DFT results

When the reaction Hf(NMe2)4 → Hf(NMe2)3* + NMe2* (Hf(NMe2)4 = tetrakis(dimethylamido)hafnium) on amorphous HfO$_2$ bearing 6.7 fluorine atoms per square nanometer (1.19 nm² cell, gas at 10 Pa) is calculated with transition-state theory on rev-vdW-DF2//r2SCAN+rVV10 (remark: this method missed its lab check on sticking probabilities; a lower path may exist; one patch of a glass that a learned potential made; the product can fall back, so it assumes a further step that takes 1 s; the saddle may be that of another motion; the slab has a lower form), the log10 of the net rate per site in s⁻¹ at 150 °C, for this reaction in the absence of competing ones is 1.9, the log10 of the net rate per site in s⁻¹ at 250 °C, for this reaction in the absence of competing ones is 2.9, the log10 of the net rate per site in s⁻¹ at 350 °C, for this reaction in the absence of competing ones is 0.8 and the log10 of the net rate per site in s⁻¹ at 450 °C, for this reaction in the absence of competing ones is -1.8.
We ran transition-state theory on r2SCAN+rVV10 on the reaction MoCl5 → MoCl4* + Cl* at a full inhibitor layer of imidazole (bound by imidazole → C3H3N2* + ½ H2; 3.9 per nm²) on bare TiN(100) (1.78 nm² cell, gas at 10 Pa) (remark: not checked against measurements; from a constrained structure, not a true saddle; other bonds change too; the product can fall back, so it assumes a further step that takes 1 s; with estimated vibrations) and found that its log10 of the net rate per site in s⁻¹ at 250 °C, for this reaction in the absence of competing ones is 4.1, its log10 of the net rate per site in s⁻¹ at 400 °C, for this reaction in the absence of competing ones is 1.3 and its log10 of the net rate per site in s⁻¹ at 550 °C, for this reaction in the absence of competing ones is -1.6.
When the reaction O-H* + RuCpEt(CO)2 → O-Ru(C5H5)(CO)2* + C2H6 (RuCpEt(CO)2 = dicarbonyl(cyclopentadienyl)(ethyl)ruthenium) at a full inhibitor layer of bis(dimethylamino)dimethylsilane (bound by SiMe2(NMe2)2 + H* → SiC4H12N* + C2H7N; 2.1 per nm²), less one molecule per cell, on amorphous SiO$_2$ with 4.1×10¹⁴ OH/cm² (1.45 nm² cell, gas at 10 Pa) is calculated with transition-state theory on optB88-vdW//r2SCAN+rVV10 (remark: not checked against measurements; one patch of a glass that a learned potential made; the reference layer relaxed to a lower form; the slab has a lower form; with estimated vibrations), the log10 of the net rate per site in s⁻¹ at 150 °C, for this reaction in the absence of competing ones is -10.9, the log10 of the net rate per site in s⁻¹ at 250 °C, for this reaction in the absence of competing ones is -9.1 and the log10 of the net rate per site in s⁻¹ at 350 °C, for this reaction in the absence of competing ones is -7.8.
When the reaction CH3S* + H2O → MeSH + OH* at a full inhibitor layer of methanethiol (bound by MeSH → CH3S* + ½ H2; 6.3 per nm²) on bare Ru(0001) (1.57 nm² cell, gas at 10 Pa) is calculated with transition-state theory on rev-vdW-DF2//r2SCAN+rVV10 (remark: r2SCAN+rVV10 missed its lab check on layers' densities and losses; a higher saddle may lie on the way; the loss may only thin the layer), the log10 of the net rate per site in s⁻¹ at 150 °C, for this reaction in the absence of competing ones is -13.1, the log10 of the net rate per site in s⁻¹ at 250 °C, for this reaction in the absence of competing ones is -9.5, the log10 of the net rate per site in s⁻¹ at 350 °C, for this reaction in the absence of competing ones is -7.1 and the log10 of the net rate per site in s⁻¹ at 450 °C, for this reaction in the absence of competing ones is -5.4.
When the reaction [C4H9S]* + Mo(cht)(CO)3 → [C4H9S]Mo(cht)(CO)2* + CO (Mo(cht)(CO)3 = tricarbonyl(cycloheptatriene)molybdenum) at a full inhibitor layer of butanethiol (bound by BuSH → C4H9S* + ½ H2; 6.1 per nm²) on bare (110) face of tungsten (1.48 nm² cell, gas at 10 Pa) is calculated with transition-state theory on rev-vdW-DF2//r2SCAN+rVV10 (remark: not checked against measurements; from a constrained structure, not a true saddle; its electronic state is in doubt; the final products' energy is unknown; with estimated vibrations), the log10 of the net rate per site in s⁻¹ at 150 °C, for this reaction in the absence of competing ones is -96.4, the log10 of the net rate per site in s⁻¹ at 250 °C, for this reaction in the absence of competing ones is -78.9 and the log10 of the net rate per site in s⁻¹ at 350 °C, for this reaction in the absence of competing ones is -66.9.